Task: estimate the BLYP result for LaZnAl in C2/m.
Answer: near-Fermi-level density of states (DOS, window half-width ≈ 0.2 eV) 0.503 states/eV per atom

Q: What does vdW-DF2 give for CoPd2 in C2/m?
A: The near-Fermi-level density of states (DOS, window half-width ≈ 0.2 eV) is 0.950 states/eV per atom, the degree of spin polarisation around EF is -74.25 % and the largest single-site spin moment (m_max) is 1.945 μ_B.

Q: What does mTASK give for the (001) surface of SrMg2Ag in Cmcm (8.4 Å film)?
A: The near-Fermi-level density of states (DOS, window half-width ≈ 0.2 eV) is 0.422 states/eV per atom.

Q: What does r²SCAN give for the (10-10) surface of Ca2LaGa6 in P6/mmm (12.7 Å film)?
A: The near-Fermi-level density of states (DOS, window half-width ≈ 0.2 eV) is 0.755 states/eV per atom.